Calculated properties

HfO2:Sb (Pca2₁, 18.8% cation-site substitution, 4.69% of O sites vacant for charge balance), stress-free, one quasi-random Hf26Sb6O61 cell / r2SCAN+rVV10 / mass per unit volume: 9.596 g cm⁻³ / effective infrared-active mode frequency: 286 1/cm
reaction Ni(Me-amd)2* + H* → Ni(Me-amd)* + HMe-amd* on Si-terminated NiSi2(111), HMe-amd: N,N'-dimethylacetamidine, Me-amd: N,N'-dimethylacetamidinate / rev-vdW-DF2 (remark: this method puts whole depositions too far uphill) / reaction energy relative to isolated adsorbed species, without coadsorbate interactions: -0.73 eV
ZrO2:Y (Pca2₁, Y on 12.5% of cation sites, 3.12% of O sites vacant for charge balance), dopants filling adjacent (010) cation planes in turn, stress-free, Zr28Y4O62 cell / DFT (LDA) (remark: not checked against measurements; the polar phase is strongly distorted) / isotropic aggregate bulk modulus, (KV + KR)/2: 178 GPa / VRH shear modulus: 78 GPa
an isolated pair of neutral Ti and Nb atoms, lowest electronic state found, relative to the separate atoms / scalar-relativistic r2SCAN (remark: not checked against measurements) / potential energy of interaction with the atoms 0.25 Å apart: 9411.6 eV / potential energy of interaction with the atoms 0.3 Å apart: 6248.6 eV / potential energy of interaction with the atoms 0.35 Å apart: 4233.8 eV / potential energy of interaction with the atoms 0.4 Å apart: 2923.7 eV / potential energy of interaction with the atoms 0.45 Å apart: 2095.9 eV / potential energy of interaction with the atoms 0.5 Å apart: 1542.2 eV
gaseous InMe(SMe)⁻, singlet, anion of: (methanethiolato)(methyl)indium / ωB97X-D3(BJ) / Hirshfeld atomic charge of In: -0.10 e / methyl ligand charge (Hirshfeld): -0.40 e / Hirshfeld charge on the methanethiolato ligand: -0.50 e
gas-phase dissociative ionization e⁻ + Ru(CO)4(SMe2) → Ru(CO)4⁺ + Me2S + 2 e⁻ / PBE0-D3(BJ)//ωB97X-D3(BJ) (remark: not checked against measurements) / 0 K thermochemical threshold energy: 8.62 eV
gaseous tBuNH2, name: tert-butylamine / ωB97M-V//ωB97X-D3(BJ) / energy change of the cation on relaxation from the neutral geometry: -0.71 eV
amorphous gallium-zinc oxide (2:1 Ga:Zn), O atom (bonded to 1 Ga and 2 Zn; 3.27 Å from the defect) at an O vacancy holding one H (charge +1; as H on metal; the missing O was bonded to 3 Ga; nearest metals Ga at 1.8 Å, Ga at 2.0 Å, Ga at 2.3 Å, Ga at 3.3 Å and Zn at 3.4 Å) / LAK on r2SCAN geometries (remark: such values missed their lab check; a learned potential made the glass) / ¹⁷O quadrupole coupling constant (C_Q): -3.76 MHz
HfO2:Co (Pca2₁, 3.12% cation-site substitution, 1.56% of O sites vacant for charge balance), stress-free, one quasi-random Hf31CoO63 cell, uniform polarization reversal with oxygen crossing the cation planes, through Pbcm / DFT-PBEsol (remark: not checked against measurements) / energy barrier for polarization reversal: 159.0 meV per formula unit / ΔE(reversed − initial), same dopant site occupancy: 0.0 meV per formula unit / spontaneous polarization Ps (half the switched charge along c): 66.8 μC/cm2
N dangling bond (backed by three Ga) with Se in place of the N near the interface of Al2O3 on GaN(0001), 1.3 Å into the GaN from interface 2, the N face, (000-1), of GaN against Al2O3 / DFT-r2SCAN (remark: one site in one model; not checked against measurements) / passivation reaction energy (negative if exothermic) exchanging atoms with trigonal Se and N2 molecules (Fermi level at mid-gap of GaN): -0.76 eV
gaseous IrCp(C2Me2), name: (2-butyne)(cyclopentadienyl)iridium / ωB97X-D3(BJ) / shortest Ir–C bond length (central atom to ligand): 1.928 Å / longest Ir–C distance from the central atom to a ligand: 2.239 Å / C2Me2-Ir-Cp angle: 180 degrees
neutral Ar atom interacting with a neutral Bi atom in vacuum, lowest electronic state found, relative to the separate atoms / scalar-relativistic Hartree-Fock (remark: not checked against measurements) / potential energy of interaction with the atoms 0.3 Å apart: 8667.8 eV / potential energy of interaction with the atoms 0.35 Å apart: 5862.5 eV / potential energy of interaction with the atoms 0.4 Å apart: 4076.6 eV / potential energy of interaction with the atoms 0.45 Å apart: 2907.8 eV / potential energy of interaction with the atoms 0.5 Å apart: 2132.4 eV / potential energy of interaction with the atoms 0.6 Å apart: 1229.3 eV
wurtzite GaN alloyed with Be and Ti at 8.33% and 8.33% of the cation sites, respectively, stress-free, one quasi-random Ga40Be4Ti4N48 cell, single domain / r2SCAN+rVV10 (remark: this method missed its lab check) / piezoelectric coefficient d33: 2.9 pm/V / piezoelectric coefficient d31: -1.4 pm/V / piezoelectric coefficient d15: -2.4 pm/V / effective piezoelectric coefficient d33,f of a clamped film along c: 2.12 pm/V
aqueous complex formation ([In(HO2)(H2O)5]^2+ + HO2^- = [In(HO2)2(H2O)4]^+ + H2O), ligand, in any protonation state: peroxide / r2SCAN-D4/SMD//B3LYP-D4 with 12 explicit outer waters (remark: the same calculation in ωB97M-V/SMD missed its lab check; the method's mean absolute error on like measurements is 1.9 log units; a structure keeps a stray imaginary mode) / base-10 logarithm of the binding constant K at 25 °C: 2.2
a-HfO2 (6.7 OH/nm²), reaction [C6H6N]* + HfI4 → I* + [C6H6N]HfI3 at a full inhibitor layer of aniline (bound by aniline + OH* → C6H6N* + H2O; 4.2 per nm²), 1.19 nm² cell / ωB97M-V//r2SCAN+rVV10 (remark: not checked against measurements; one patch of a glass that a learned potential made) / reaction energy to the adsorbed products, relative to the separated reactants: -0.79 eV / ΔE_rxn (separated reactants → separated products): 0.20 eV
bare wurtzite ZnO(10-10), ordered monolayer of the phosphonic acid C8H19O3P (R-PO(OH)2 → RPO3H* + H*, R = octyl, H* on a surface anion), 3.98 molecules per nm², 2 per cell / BEEF-vdW on rev-vdW-DF2 geometries (remark: this kind of calculation missed its lab check; such changes were mostly too negative; a proton has passed between the heads, so the equation gives their average form) / vacuum level shift ΔE_vac on coating, excluding band bending: -0.15 eV